| formula | space group | functional | calculated band gap [eV] |
|---|---|---|---|
| MgIn9Bi2 | P4/mmm | r²SCAN | 0.00 |